DFT results

TiVCrFe (P4mm); DFT (r2SCAN); mean spins with what they induce (V) 1.41 μB; mean spins with what they induce (Cr) 1.42 μB; mean spins with what they induce (Fe) 1.15 μB
V2Bi4O11 (Cm, monoclinic); DFT (r2SCAN); mean Bader charge (Bi) 2.00 e; mean Bader charge (V) 2.26 e; mean Bader charge (O) -1.14 e
Pd9Fe2Mg (P4/mmm, tetragonal); DFT (r2SCAN); bulk modulus 168 GPa
VTa3C2As2 (P3m1, trigonal); DFT (r2SCAN); electrons per atom (filled shells, Ta 5d) 4.0; band centre from the Fermi level (filled shells, Ta 5d) -4.21 eV; electrons per atom (filled shells, V 3d) 3.9; band centre from the Fermi level (filled shells, V 3d) -2.86 eV; electrons per atom (filled shells, C 2p) 3.3; band centre from the Fermi level (filled shells, C 2p) -5.12 eV
KNp(SO4)2 (P-1); DFT (r2SCAN); elastic constant (C24) -8.6 GPa; elastic constant (C25) -2.5 GPa; elastic constant (C26) 8.1 GPa; elastic constant (C34) -7.7 GPa; elastic constant (C35) -8.9 GPa; elastic constant (C36) -4.0 GPa
IrB3 (P6_3/mmc, hexagonal); DFT (r2SCAN); shear modulus 136 GPa; Young's modulus 354 GPa; Poisson ratio 0.30; density 10.9 g/cm³; hydrostatic bulk modulus 286 GPa; universal anisotropy index 0.64
Pt5IrFe2 (Pbam, orthorhombic); DFT (r2SCAN); largest spin moment within a sphere 3.56 μB; best other order less best altermagnet -52 meV per magnetic atom
C5H6N2O3 (P2_1/c, monoclinic); r²SCAN+rVV10; mean Bader charge (C) 0.59 e; mean Bader charge (H) 0.37 e; mean Bader charge (O) -1.23 e; mean Bader charge (N) -0.73 e
CoCrTi2 (P4/mmm, tetragonal); DFT (r2SCAN); magnetic moment 0.34 μB per atom
TiCs2Se2S (P-1, triclinic); r²SCAN+rVV10; distance to the next valence band 0.03 eV
Sn3AuRh4Sr2 (P-4m2, tetragonal); DFT (r2SCAN); permittivity at 633 nm (ε1) -4.9; permittivity at 633 nm (ε2) 16
Pt2Pd4Nb (P1, triclinic); DFT (r2SCAN); resistivity times mean free path along worst axis 25.7 ×10⁻¹⁶ Ω m²
Ho2SiO4S (Pbcm); DFT (r2SCAN); mean Bader basin volume (Ho) 13.3 Å³; mean Bader basin volume (Si) 2.7 Å³; mean Bader basin volume (O) 13.2 Å³; mean Bader basin volume (S) 27.1 Å³
CrBiO4 (Cmcm, orthorhombic); r²SCAN+U; electron density of states mass 5.1 m_e; effective density of conduction states at 300 K 2.9e+20 per cm³; distance to the next conduction band of its spin 0.06 eV; hole mass 3.9 m_e; hole density of states mass 4.2 m_e; effective density of valence states at 300 K 2.2e+20 per cm³
CuMg (Pm-3m, cubic); DFT (r2SCAN); elastic constant (C11) 103 GPa; elastic constant (C12) 64.2 GPa; elastic constant (C44) 69.6 GPa
La2MgPdO6 (R-3); r²SCAN shifted to the HSE06 gap; refractive index at long wavelengths 2.27; electronic permittivity 5.14; refractive index at 589 nm 2.35; birefringence at long wavelengths 0.060; birefringence at 589 nm 0.065; Abbe number 19
C14H8Br2N2O2Re (P-1); r²SCAN+rVV10; hole mass (at 25° from the normal to the bc plane) 11 m_e; hole mass (along [1−1−1]) 18 m_e
NiMg30BaO32 (P4/mmm, tetragonal); r²SCAN+U; distance to the next valence band of its spin 0.94 eV
V2(PO4)(P2O7) (P-1); r²SCAN+U; mean Bader basin volume (V) 7.4 Å³; mean Bader basin volume (P) 2.8 Å³; mean Bader basin volume (O) 15.0 Å³
K3Sb (P63/mmc); r²SCAN+rVV10; hole mass (in the ab plane) 6.0 m_e; hole mass (along c) 2.7 m_e
Fe2TaSc2 (Cmmm, orthorhombic); DFT (r2SCAN); nearest neighbours (Ta–Fe) 2.60 Å; nearest neighbours (Sc–Fe) 2.71 Å
MnAu2Sn6 (Immm); DFT (r2SCAN) (remark: metallic, and in good metals electrons carry most of the heat); bulk over shear modulus 4.54; longitudinal sound speed 3.12 km/s; transverse sound speed 1.29 km/s; mean sound speed 1.46 km/s; Debye temperature 149 K; minimum lattice thermal conductivity 0.37 W/(m K)
LiTi2O4 (P2/m); r²SCAN+U; mean Bader basin volume (Li) 3.3 Å³; mean Bader basin volume (Ti) 7.3 Å³; mean Bader basin volume (O) 14.3 Å³
kotoite (Mg3B2O6); hybrid DFT (HSE06); calculated band gap 7.27 eV